gas-phase reaction Ag(Me-amd) + H2O → Ag(OH) + HMe-amd, Me-amd: N,N'-dimethylacetamidinato
functional: PBE0-D3(BJ)
transition-state imaginary wavenumber (magnitude): 546 cm^-1
dTS(O-H), breaking bond: 1.146 angstrom
dTS(Ag-N), breaking bond: 2.934 angstrom
forming N-H bond length in the transition state: 1.366 angstrom
forming Ag-O bond length in the transition state: 2.229 angstrom